DFT results

Compound & Space group & System & Theory & Ionization energy [eV] \\
\hline
AuNbS3 & P21/m & sheet, 1 layer & r2SCAN+D3(BJ) & 5.75 \\
InSe₂ & - & 2D form & MS0 & 5.84 \\
CrFrK₂O₄(100) surface & I4̄2m, #121 & 6.4 Å thin film & DFT-r2SCAN & 1.53 \\
suredaite (PbS₃Sn) & - & (010) surface, 7.8 Å thin film & optPBE-vdW & 6.21 \\